Computed values

* Rh5Co [Cmmm]: SevenNet-0 (machine-learned potential) formation energy per atom 0.04 eV per atom
* CsFe2Bi2 [I4/mmm]: r2SCAN meta-GGA formation energy per atom 0.08 eV per atom
* SnNiLaGe₂ [I4mm]: r2SCAN meta-GGA (remark: doubtful: it includes the strain energy of another functional's geometry) formation energy per atom -0.56 eV per atom
* SnSc₂ZnO₆ [R3]: RPA@r2SCAN (remark: doubtful: it includes the strain energy of another functional's geometry) formation energy per atom -2.81 eV per atom
* CuBiBaTe₃ [Cmcm]: vdW-DF3-opt1 formation energy per atom -0.69 eV per atom
* Sn₃InPd₂Ca₂ [Cm]: GGA-PBEsol formation energy per atom -0.71 eV per atom
* Cu₇Au₃ [C2/m]: mBEEF (remark: doubtful: it includes the strain energy of another functional's geometry) formation energy per atom -0.08 eV per atom
* BiMnCsCl₆ [P312]: PET-OMat-S (machine-learned potential) formation energy per atom -1.49 eV per atom
* Zr3Au3Zn3Al2Ga [P-1]: r2SCAN+SOC (remark: doubtful: it includes the strain energy of another functional's geometry) formation energy per atom -0.50 eV per atom
* W₅SiN₆ [P3m1]: SCAN (remark: doubtful: it includes the strain energy of another functional's geometry) formation energy per atom -0.26 eV per atom
* ScHf3C2O2 [P3m1]: MACE-MPA-0 (machine-learned potential) formation energy per atom -1.81 eV per atom
* AlInCoSe₄ [I-4]: r2SCAN meta-GGA formation energy per atom -0.72 eV per atom
* In₄CuAg [C2/m]: optB86b-vdW (remark: doubtful: it includes the strain energy of another functional's geometry) formation energy per atom 0.04 eV per atom
* CoRh6Pt [P4/mmm]: BEEF-vdW (remark: doubtful: it includes the strain energy of another functional's geometry) formation energy per atom 0.05 eV per atom
* BaRbP [F-43m]: RPA@r2SCAN formation energy per atom -0.76 eV per atom
* SnSr₂Ba₂S₅ [P1], P1 ordering, 50% unlike pairs: r2SCAN meta-GGA (remark: doubtful: it includes the strain energy of another functional's geometry) formation energy per atom -2.02 eV per atom
* Ta4InSnC2 [P-6m2]: RPA@r2SCAN formation energy per atom -0.46 eV per atom
* NiPtFeSi₃ [Pmm2]: PET-OMat-S (machine-learned potential) formation energy per atom -0.29 eV per atom
* Pb2BiInS5 [Cmc21]: PET-OMat-S (machine-learned potential) (remark: doubtful: it relaxed to a cell whose proportions differ from the given one's by over 8%) formation energy per atom -0.49 eV per atom
* GaFe₄Ge₃ [R3]: TM (remark: doubtful: it includes the strain energy of another functional's geometry) formation energy per atom -0.21 eV per atom
* Al₂Ti₅W [P-4m2]: r2SCAN meta-GGA formation energy per atom -0.21 eV per atom
* Rb3ScF6 [Fm-3m]: rSCAN formation energy per atom -3.51 eV per atom
* RuFeHfSr₃O₉ [P3m1]: r2SCAN meta-GGA formation energy per atom -2.67 eV per atom
* Ni₂PtFeMn₂ [P3m1]: RPA@PBEsol (remark: doubtful: it includes the strain energy of another functional's geometry) formation energy per atom -0.14 eV per atom
* Y₂AsTe [R-3m]: optB86b-vdW (remark: doubtful: it includes the strain energy of another functional's geometry) formation energy per atom -1.57 eV per atom
* ZnPt₂Cr [P4/mmm]: BEEF-vdW formation energy per atom -0.40 eV per atom
* MgMoTiC [P6₃mc]: GGA-PBEsol formation energy per atom -0.33 eV per atom
* In₅AuLa [P4/mmm]: r2SCAN meta-GGA formation energy per atom -0.45 eV per atom
* Sn₂In₂AgLiSe₈ [Imm2]: HSE06 hybrid DFT formation energy per atom -0.59 eV per atom
* B2 RhMn: HSE06 hybrid DFT (remark: doubtful: it includes the strain energy of another functional's geometry) formation energy per atom -0.50 eV per atom
* Fr2TeCl6 [Fm-3m]: PET-MAD-S 1.6 (machine-learned potential) formation energy per atom -1.55 eV per atom
* PbCdSnS3 [Imm2]: PET-OMat-S (machine-learned potential) formation energy per atom -0.48 eV per atom